Simulation summary

Compound; System; Functional; Remark; Isotropic hyperfine parameter a for zirconium-91 [MHz]
baddeleyite (zirconia); vacancy–lanthanum defect pair (V_O–La_Zr), charge -2, spin 1/2, on the O site with 3 Zr at a mean 2.09 Å, about C1 symmetry, nucleus: Zr with 7 O at 2.06 to 2.26 Å, 3.55 Å from the atom with the most spin; PBEsol on HSE06 geometries; "hardly checked against measurements for such a metal; much of the isotropic part may be the PAW potential's error; the isotropic part is numerically unsure by about 3 MHz; the orbital term is left out, and may be large; the isotropic part lacks core polarization"; -6.45